Simulation summary

Crystal, Case, Method, Remark, Smallest bonded Rh–Rh distance [Å], Largest bond length d(Rh–Rh) [Å], Bond length between surface Rh and adsorbate F [Å]
uncovered (111) face of rhodium, "surface Rh atom (bonded to 9 Rh, and to F of the adsorbate; level with the adsorbate-free surface's top heavy atom; one of 5 alike) beside reacted SF6 (split into F3S (on Rh) and 3 × F (on Rh)), coverage 1.01 × 10¹⁴ cm⁻²", r2SCAN+rVV10, other products may be lower, 2.60, 2.74, 2.20